Be2TeO (No. 8) was studied in DFT-LDA, where its bulk modulus equals 55 GPa.

Within DFT (PBEsol), AgHg2AlSe3S (Cm) is found to have a bulk modulus of 56 GPa.

GaHgBr (No. 156) was studied in r2SCAN+rVV10, where its bulk modulus equals 20 GPa.

AuPdPtLa (No. 47) was studied in PET-OMAD-S (machine-learned potential), where its bulk modulus equals 123 GPa.

ordered SnS0.25Se0.5Te0.25 (No. 65) was studied in r2SCAN meta-GGA, where its bulk modulus equals 52 GPa.

In2ScYN4 (No. 25) was studied in DFT (PBEsol), where its bulk modulus equals 180 GPa.

AgBaO4 (No. 2) was studied in DFT (PBEsol) (remark: doubtful: it relaxed to a cell whose proportions differ from the given one's by over 8%), where its bulk modulus equals 48 GPa.

Within HSE06+D3(BJ), NbBSe (No. 166) is found to have a bulk modulus of 102 GPa.

Within SevenNet-0 (machine-learned potential), AlCuSSe (No. 9) is found to have a bulk modulus of 68 GPa.

Within MACE-MPA-0 (machine-learned potential), ordered In0.25Ga0.75P0.25Sb0.75 (No. 8) is found to have a bulk modulus of 40 GPa.

Within PET-OMat-S (machine-learned potential), YLu3Zr2P6 (Amm2) is found to have a bulk modulus of 101 GPa.

InGa2NSb2 (No. 44) was studied in PET-MAD-S 1.6 (machine-learned potential), where its bulk modulus equals 64 GPa.

Within SevenNet-0 (machine-learned potential), TlAl2Ir3Mn3Ta3 (No. 44) is found to have a bulk modulus of 170 GPa.

Within r2SCAN meta-GGA, Zr4N (No. 221) is found to have a bulk modulus of 137 GPa.

Within MACE-MPA-0 (machine-learned potential), VFeAg2S4 (No. 38) (remark: not the ground state; doubtful) is found to have a bulk modulus of 51 GPa.

Within rVV10, Te2AsPSe (No. 12) is found to have a bulk modulus of 38 GPa.

Within PET-OMat-S (machine-learned potential), Mg5Hg3S8 (P3m1) is found to have a bulk modulus of 53 GPa.

WVGe2Si2 (Amm2) was studied in PET-OMat-S (machine-learned potential), where its bulk modulus equals 167 GPa.

SrLiSb (No. 129) was studied in DFT-LDA, where its bulk modulus equals 39 GPa.

Within LDA+U, ZnSrBaTeO6 (No. 216) is found to have a bulk modulus of 149 GPa.

Within DFT (PBEsol), TiNbP2 (R3m) is found to have a bulk modulus of 169 GPa.

Within DFT (PBEsol), LiK2AgO2 (I4/mmm) is found to have a bulk modulus of 38 GPa.

AlIn5P3As3 (No. 156) was studied in PET-OMat-S (machine-learned potential), where its bulk modulus equals 56 GPa.

Within SevenNet-l3i5 (machine-learned potential), Sn2HfSc3C2 (No. 156) is found to have a bulk modulus of 96 GPa.

Within DFT (PBEsol), HfZnS2O (No. 9) is found to have a bulk modulus of 115 GPa.

Ga3BN2P2 (No. 115) was studied in MACE-MPA-0 (machine-learned potential), where its bulk modulus equals 93 GPa.

Within DFT (PBEsol), TiGe2O6 (No. 162) is found to have a bulk modulus of 235 GPa.

NiMo3 (No. 223) was studied in HISS, where its bulk modulus equals 291 GPa.

BiYO2I2 (No. 99) was studied in rVV10, where its bulk modulus equals 37 GPa.

Ga4AsP2Sb (I-4) was studied in GFN1-xTB (tight binding), where its bulk modulus equals 63 GPa.

CaAg2TiS4 (I-4) was studied in MACE-MPA-0 (machine-learned potential), where its bulk modulus equals 45 GPa.

SnHf3O8 (No. 215) was studied in PET-OMAD-S (machine-learned potential), where its bulk modulus equals 221 GPa.